| Crystal | Space group | Case | Functional | Remark | Specific surface energy [J/m2] |
|---|---|---|---|---|---|
| Al₄La₂RhSi₂ | No. 139 | (001)-oriented surface | r2SCAN | - | 0.6 |
| Ag₂BaTe₂ | No. 62 | (110)-oriented surface | r2SCAN | - | 0.4 |
| V7Ge | Pm-3 | (321) surface | r2SCAN | - | 2.8 |
| AgCu₄Zr | No. 216 | (110)-oriented surface | r²SCAN+rVV10 | - | 2.2 |
| AcIr2Zn4 | P42/mnm | (211) surface | r2SCAN | - | 1.2 |
| Ag₂BeS₄Si | No. 82 | (100)-oriented surface | r2SCAN | - | 0.6 |
| Cu₅NaS₄₂Si₆Y₁₈ | No. 146 | (11-20)-oriented surface | r2SCAN | - | 0.7 |
| Mg₃Nb₆O₁₁ | No. 164 | (0001)-oriented surface | r²SCAN+rVV10 | may be polar | 1.8 |
| CaSb2S2F4 | I4/mmm | (116) surface | r2SCAN | - | 0.2 |
| Ag₂MgSe₄Si | No. 7 | (032)-oriented surface | r²SCAN+rVV10 | perhaps lowered by a distortion | 0.4 |
| ordered Mg₂Ta₀.₈₇₅Nb₀.₁₂₅N₃ | No. 6 | (010)-oriented surface | r2SCAN | - | 1.3 |
| NiW | No. 11 | (11-1)-oriented surface, spin-paired calculation | r2SCAN | - | 3.0 |